formula & space group & system & method & remark & result \\
\hline
the reaction Ru(Me-amd)2(CO)2* → Ru(CH3NC(CH3)NCH2)(Me-amd)(CO)2* + H* on Ru(10-15) precovered with 10.6 B per nm² & - & 1.69 nm² cell, Me-amd: N,N'-dimethylacetamidinate & RPBE//rev-vdW-DF2 & the barrier may be far too high, as the path may not begin at the reactant's lowest pose; the surface itself rearranges; the search may have missed a lower arrangement of the layer & transition-state level on the energy profile, with the gas-phase reactant as zero -0.06 eV \\
clean AlN(10$\bar{1}$0) & - & O atom (bonded to C, and to Al of the surface) of intact adsorbed hexafluoroacetylacetone (enol), surface coverage 1.08 nm⁻² & r2SCAN on r2SCAN+rVV10 geometries & at best metastable, as a reacted form is lower & Bader charge on O in the ground state -1.33 e; final-state Bader charge of O, including the core-hole charge -0.77 e; change in adsorbate Bader electron population from the ground state to the core-hole state (overestimates electron transfer) 0.19 \\
amorphous In-Zn oxide (In:Zn = 1:5) & - & O atom (bonded to 4 Zn; 3.52 Å from the defect) at an O vacancy with one H 2.7 Å away (charge -1; as H on metal; the missing O was bonded to 4 Zn; the metals nearest to the vacant site are Zn at 1.6 Å, Zn at 1.7 Å, Zn at 1.7 Å, Zn at 2.8 Å and Zn at 3.1 Å) & HSE06 on r2SCAN geometries & such values missed their lab check; a learned potential made the glass; metals trap two of the electrons, and in HSE06 such forms are almost never as stable as charge +1 & ¹⁷O QCC (C_Q) 1.49 MHz \\
Al(CH$_3$)$_2$ClI/D0_23-ZrAl$_3$(110) (Al-terminated) & - & - & rev-vdW-DF2 & this method missed its lab check & ΔE$_f$ (vs. Al(s), CH$_4$(g), HCl(g), HI(g), H$_2$(g)) -2.71 eV \\
cleavage of the Ga–As bond by HCl in water for the Ga(OH)$_2$(H$_2$O)-AsH$_2$ cluster model of GaAs & - & via initial addition of the incoming ligand to the metal, 1 M etchant as a preformed complex, 3 added explicit waters & LC-ωPBE-D3(BJ)/SMD//B3LYP-D4 & this method missed its lab check; the change with temperature is unreliable; the metal has fewer neighbors than in many solids, so may react far more easily than its film; the metal may hold too few waters; ωB97M-V's barriers on metals are below measured ones & log10 of the per-bond transition state theory rate in s⁻¹ at 80 °C with 1 M preformed etchant complex 2.6 \\
bare Al(111) & - & ordered monolayer of the carboxylic acid C13H10O2 (R-COOH → RCOO* + ½ H2, R = biphenyl-4-yl) & optB88-vdW on rev-vdW-DF2 geometries & this kind of calculation missed its lab check & surface density that minimises the energy per adsorbed molecule (3.63, 4.15 and 4.84 compared) 4.84 molecules/nm² \\
gaseous V(NtBu)H3 & - & name: (tert-butylimido)trihydridovanadium & binary-encounter-Bethe (BEB) theory on G0W0 levels//ωB97X-D3(BJ) & not checked against measurements & k$_{ion}$ (Maxwellian electrons, k$_{BT}$ = 2 eV) 3.9e-16 m³/s; k$_{ion}$ (Maxwellian electrons, k$_{BT}$ = 3 eV) 3.5e-15 m³/s; k$_{ion}$ (Maxwellian electrons, k$_{BT}$ = 5 eV) 2.4e-14 m³/s; k$_{ion}$ (Maxwellian electrons, k$_{BT}$ = 10 eV) 1.3e-13 m³/s \\
monoclinic HfO2 & P21/c & Os on Hf's site, charge +2, spin 1, about C1 symmetry, nucleus: O with 1 Os at 2.02 Å and 3 Hf at 2.23 to 2.35 Å, 2.02 Å from the atom with the most spin & DD-PBE0 on HSE06 geometries & - & a$_{iso}$(¹⁷O) -4.05 MHz; ¹⁷O anisotropic hfi parameter (A∥ − a)/2 -4.75 MHz; e²qQ/h for ¹⁷O -5.66 MHz; Voronoi atomic spin population ρ 0.087 electrons \\
outward diffusion of H at the Mo/Si-terminated tetragonal MoSi2(110) surface & - & the most weakly bound atom of an adsorbed layer of 9.3 H atoms/nm² (5 per cell), with the others left on the surface, from its most stable site 2.15 to 4.3 Å deep to that up to 2.15 Å deep & RPBE on rescaled rev-vdW-DF2 geometries & not checked against measurements & overall activation barrier E$_a$ (not ZPE-corrected) 0.43 eV \\
tetragonal (P42/nmc) Hf0.75Zr0.25O2 with Mg on 6.25% of the cation sites and compensating vacancies on 3.12% of the O sites & - & stress-free, one quasi-random Hf23Zr7Mg2O62 cell & r2SCAN & not checked against measurements; the tetragonal cell is distorted, and is tetragonal only on average & min(a$_{pc}$, b$_{pc}$, c$_{pc}$) 5.080 Å; intermediate-length cell edge in the pseudocubic setting 5.081 Å; largest of the three pseudocubic cell lengths 5.161 Å \\
gas-phase ligand exchange between MoOCl$_4$ and GeH$_4$ to form MoH(O)Cl$_3$ and GeH$_3$Cl & - & - & CCSD(T)//ωB97X-D3(BJ) & not checked against measurements & ΔH of reaction at 298 K -14.6 kJ/mol \\
single cobalt adatom at an A-type step, with its square microfacet, on Ir(111) & - & - & transition-state theory on r2SCAN+rVV10 & this method missed its lab check on barriers; the prefactor is assumed, and may be tenfold off & interlayer mass-transport rate per path, exchange mechanism, downward, at 25 °C 0.0081 s⁻¹; interlayer mass-transport rate per path, exchange mechanism, downward, at 100 °C 6.5 s⁻¹; interlayer mass-transport rate per path, exchange mechanism, downward, at 250 °C 13000 s⁻¹; interlayer mass-transport rate per path, exchange mechanism, downward, at 400 °C 920000 s⁻¹ \\
interstitial F in the Si$_4$O$_5$N$_2$/Si(001) interface region & - & within amorphous Si$_4$O$_5$N$_2$, 0.6 Å off interface 2, attached to 1 Si in charge state q = +1, to 1 Si in charge state q = -1 & HSE06 & one site in one model; includes a wider rearrangement of the stack; its rebonding leaves an atom further out short of a bond; this method missed its lab check; includes rebonding & defect level for the vertical transition from charge 0 to +1, measured from the silicon valence band edge 0.48 eV; E$_{rel}$ (q: 0 → +1, after the vertical transition) 0.20 eV; total mass-weighted displacement, +1/0 4.0 amu^½ Å \\
Ti-doped m-ZrO$_2$ (P21/c), 12.5 cat% Ti & - & epitaxially strained to the (001) plane of the polar phase at -2% biaxial strain, in its own lowest-energy orientation, single Zr$_{28}$Ti$_4$O$_{64}$ SQS & r2SCAN+rVV10 & - & Bader charge of Zr (average) 2.67 e \\
(0001) face of beta-Si$_3$N$_4$ carrying 6.0 NH$_2$ and 6.0 NH groups per square nanometer & - & etch step (*N)HfF3 + HF(g) + H2O(g) → *NH + HfF4(g) + H2O(g) (HF breaking the last Hf-N back bond, with H2O as the proton's relay; once the site has reacted with 2 HF; Hf in place of the reacting Si atom; the site also has a dative bond to *NH2), cell area 1.50 nm² & HSE06-D3(BJ)//r2SCAN+rVV10 with a ωB97M-V cluster correction & r2SCAN+rVV10 missed its lab check on barriers; a higher saddle may lie on the way & activation barrier relative to the adsorbed reactants 1.18 eV; E(TS) − E(separated reactants) -0.26 eV; backward activation energy E$_a$,b (adsorbed products as reference) 1.77 eV; effective activation energy E$_a$,eff (largest rise from any state to any subsequent state, desorption included) 2.74 eV \\
rutile GeO2 & P42/mnm & Al on Ge's site next to a vacancy of O, charge 0, spin 1/2, about C2v symmetry, nucleus: Ge with 5 O at 1.83 to 1.90 Å, with the most spin, mean of 2 alike & r2SCAN on HSE06 geometries & this charge is never the stable one; the isotropic part lacks core polarization & isotropic ⁷³Ge hyperfine constant -216 MHz; anisotropic ⁷³Ge hyperfine coupling constant b (A∥ = a + 2b) -6.95 MHz \\
amorphous In-Ga-Zn-O (In:Ga:Zn = 3:1:2) & - & In atom (with a share of the trapped electrons; neighbours O at 2.13, 2.17, 2.23 and 2.39 Å; nearest metal Zn at 3.05 Å; 1.87 Å from the defect) at an O vacancy (charge 0; the missing O was bonded to 3 In; nearest metals In at 1.9 Å, In at 1.9 Å, In at 2.3 Å, Zn at 3.5 Å and Zn at 3.5 Å) & HSE06 on r2SCAN geometries & such values missed their lab check, which had only other elements; a learned potential made the glass & ¹¹⁵In NQCC (C_Q) -153 MHz; asymmetry parameter η of the electric field gradient tensor 0.23 \\
clean α-Al$_2$O$_3$(0001) surface & - & surface Al atom (bonded to 3 O, and to F of the adsorbate; 0.4 Å above the adsorbate-free surface's top heavy atom) beside intact adsorbed SiF2, surface coverage 0.73 nm⁻² & r2SCAN on r2SCAN+rVV10 geometries & partly dissociated, with a bond stretched by over 18%; at best metastable, as a reacted form is lower & Bader charge on Al in the ground state 2.48 e; final-state Bader charge of Al, including the core-hole charge 2.97 e \\
crystalline Si$_3$Ge (P-4m2) with 7.5×10²⁰ cm⁻³ of Mn impurities at 2.08% Si-site occupancy & - & ordered (non-random) alloy, ordered array of neutral dopants, site adjacent to 2 Si and 2 Ge atoms, undoped-host r2SCAN cell, site point group C2v, SOC off & HSE06 on r2SCAN geometries & not checked against measurements; another form is close in energy, and other methods may prefer it; its carriers are neither clearly free nor bound; the valence band edge is ill-defined & theoretical band-centre energy of the second-lowest majority-spin gap-state band, referenced to the VBM 0.52 eV; theoretical second-lowest majority-spin in-gap impurity band bottom above the VBM 0.32 eV; theoretical E$_{top}$ − E$_{VBM}$ of the second-lowest majority-spin impurity band in the gap 0.76 eV; filling of the second-lowest majority-spin impurity band in the gap 3 %; Mn character of the second-lowest majority-spin impurity band in the band gap 17 %; 2nd-lowest majority-spin in-gap IB weight on Mn's neighbors 31 % \\
tungsten carbide & P$\bar{6}$m2, #187 & WC prototype, isotropic in-plane tensile strain in (10$\bar{1}$0), out-of-plane dimension relaxed & r2SCAN & - & minimum acoustic tensor eigenvalue ρv² under 8% biaxial strain 156.4 GPa; minimum acoustic tensor eigenvalue ρv² under 10% biaxial strain 70.9 GPa \\
amorphous phase of La$_2$Si$_2$O$_7$ & - & reaction Si-O + CH3OH → Si-OCH3 + H-O of one molecule with one Si-O bond, at the saddle point for breaking a typical 1.66 Å bond between the Si under attack (4 O neighbors) and the leaving O (2 Si neighbors, bond angle 118°) & r2SCAN+rVV10 & a learned potential made the glass; other bonds change too & imaginary frequency ν‡ with the rest of the glass network frozen 126 1/cm; Si–O distance (attacked atom to leaving atom) 1.86 Å; Si···O separation of the attacked centre and the guest molecule's O 1.97 Å; distance between the O of the molecule and the transferred H 1.42 Å; distance d(O–H) between the leaving and transferred atoms 1.06 Å \\
GaAs(110), with one OH on each top Ga and one H on each top As & - & etch step *Ga + *AsH + HF(g) + NH3(g) → *Ga-F + *AsH-H + NH3(g) (HF splitting its H-F bond over Ga and AsH, with NH3 as the proton's relay), 1.35 nm² cell & rev-vdW-DF2//r2SCAN+rVV10 & not checked against measurements; the surface is metastable, as it has a lower form & activation barrier from an intermediate 1.91 eV; energy of the transition state relative to the isolated reactants 0.37 eV \\
(OH + H)/Si(100)-(2×1) with one pair on every dimer and all pairs oriented alike along the row & - & band of the O-H stretch of OH bonded to Hf and Si (one mode per cell) at the reacting site before the step O-H* + O-HfCl3* → (O)2HfCl2* + HCl (earlier: HfCl4 binds at O-H and loses Cl as HCl), 1.2 nm² surface cell & rev-vdW-DF2 & - & average interatomic distance in the bonds that stretch 0.979 Å \\
amorphous In-Ga-Zn-O (In:Ga:Zn = 2:1:2) & - & O atom (bonded to 3 In and 1 Ga at 2.00 to 2.40 Å), pristine, quenched model 7 & r2SCAN with semicore states & such values missed their lab check; a learned potential made the glass & ¹⁷O QCC (C_Q) 2.20 MHz \\
Ta & P42/mnm & Fe on Ta's site, the lowest of the inequivalent sites & optB86b-vdW on r2SCAN geometries & - & atomic magnetic moment of iron 0.37 μB \\
OH-terminated m-ZrO$_2$($\bar{1}$11) (4.5 bridging OH nm⁻²) & - & F atom (in CF; bonded to C) of reacted CF2 (split into CHFO (with OH from the slab, on Zr) and F (on Zr)), surface coverage 0.75 nm⁻² & HSE06 ΔSCF on r2SCAN+rVV10 geometries & its lab check passed, but had no case like this; other products may be lower; less sure, as electrons probably drifted into a level that the hole pulls down & binding energy E$_b$ of the fluorine 1s level with respect to the vacuum level of the surface without adsorbates (calibrated to one measured line) 693.57 eV \\
gaseous Ni(vtms)(CO)2 & - & name: dicarbonyl(vinyltrimethylsilane)nickel & G0W0@ωB97X-D3(BJ)//ωB97X-D3(BJ) & not checked against measurements & E$_B$ of occupied level 1 (numbered from the HOMO, degenerate levels grouped) 8.1 eV; E$_B$ of occupied level 2 (numbered from the HOMO, degenerate levels grouped) 8.1 eV; E$_B$ of occupied level 3 (numbered from the HOMO, degenerate levels grouped) 8.3 eV; E$_B$ of occupied level 4 (numbered from the HOMO, degenerate levels grouped) 8.4 eV; E$_B$ of occupied level 5 (numbered from the HOMO, degenerate levels grouped) 10.3 eV; E$_B$ of occupied level 6 (numbered from the HOMO, degenerate levels grouped) 10.9 eV \\
AlN (wurtzite), Zr content 6.25% of cation sites, compensating cation vacancies 2.08% of cation sites & - & (0001) layer under equibiaxial strain of -2%, one Al$_{44}$Zr$_3$N$_{48}$ special quasi-random cell, domain-wall-free polarity inversion through the h-BN-like layered structure & LDA & the same calculation in r2SCAN+rVV10 missed its lab check; real films switch at far lower fields & ideal coercive field from the steepest point of the switching energy profile, forward 36.8 MV/cm; intrinsic coercive field for backward switching, from the steepest slope of the energy path 36.8 MV/cm \\
tetragonal STO & I4/mcm, #140 & Rh substitutional on Ti (Rh$_{\mathrm{Ti}}$), charge 0, spin 1/2, about C1 symmetry, nucleus: O with 1 Rh at 1.94 Å, 1 Ti at 2.01 Å and 2 Sr at 2.64 to 2.66 Å, 1.94 Å from the atom with the most spin & HSE06 & some of the distortion may be the host's own & smallest-magnitude principal value of the ¹⁷O hyperfine tensor 7.74 MHz; intermediate-magnitude principal value of the ¹⁷O hyperfine tensor 9.16 MHz; ¹⁷O HFC principal value A$_{ii}$ (greatest in magnitude) -36.8 MHz; core correction A$_{1c}$ to the ¹⁷O Fermi-contact hyperfine coupling 11.8 MHz \\
Zr-O bond breaking by aqueous HF/H$_3$O⁺ etchant in the ZrF$_3$-OSi(OH)$_3$ cluster model of Zr silicate & - & via initial addition of the incoming ligand to the metal, 1 M etchant as a preformed complex, 3 added explicit waters & ωB97M-V/SMD//B3LYP-D4 & this method missed its lab check; includes the metal's uptake of water; the metal may hold too few waters; forms with a further bridge, which can be much lower, were left out & reactant complex (RC) electronic energy relative to infinitely separated reactants -126.5 kJ/mol; electronic energy of TS1 (Zr–F bond formation) relative to the isolated reactants -103.2 kJ/mol; ΔE$_{elec}$ of Int1 (incoming non-aqua ligand coordinated to the metal, bond not yet cleaved) relative to infinitely separated reactants -107.5 kJ/mol; ΔE(TS2, H transfer) relative to separated reactants -106.9 kJ/mol; electronic energy, with respect to the isolated reactants, of the second intermediate with the bond unbroken and a new group other than H2O bound to the metal centre -148.4 kJ/mol; electronic energy of TS3 (H transfer) relative to the separated reactants -129.2 kJ/mol \\
HCOOH* → COOH* + H* on Mo(110) precovered with 1.7 (CH$_3$)$_3$CN/nm² & - & supercell area of 1.75 nm² & r2SCAN+rVV10//rev-vdW-DF2 & not checked against measurements & ΔE$_r$ (each adsorbed species calculated separately) -0.60 eV \\
zinc-blende indium(III) arsenide & - & W substitutional on In (W$_{\mathrm{In}}$), charge state +1, 2 unpaired electrons, free-carrier scattering neglected & PBEsol (partly with r2SCAN force constants) + T-matrix and Boltzmann transport & the same calculation in r2SCAN missed its lab check on dopants that give free carriers; the defect's scattering is probably a little low; leaves out scattering by the defect's spin or reorientation; the host's gap nearly or wholly closes in this functional & lattice thermal conductivity at 300 K for a defect concentration of 1 × 10¹⁷ cm⁻³ 20.8 W/(m K); k$_L$ (300 K, defect conc. 1e18 cm⁻³) 20.7 W/(m K); k$_L$ (300 K, defect conc. 1e19 cm⁻³) 19.6 W/(m K); 300 K lattice thermal conductivity at a defect density of 1E20 cm-3 14.1 W/(m K); phononic thermal conductivity at 300 K with 1 × 10²¹ defects per cubic centimetre 6.83 W/(m K) \\